First-principles data

Task: estimate the r2SCAN result for TaB6 (R-3m).
Answer: ΔH_f -0.27 eV atom⁻¹

Task: estimate the r2SCAN result for Ho4Ga2AlSi2 (C2/m).
Answer: ΔH_f -0.72 eV atom⁻¹

Task: estimate the r²SCAN+rVV10 result for Ni3AgAs3 (Pm).
Answer: ΔH_f -0.22 eV atom⁻¹

Q: What does r2SCAN give for Ni12Al11Si (P3)?
A: The ΔH_f is -0.65 eV atom⁻¹.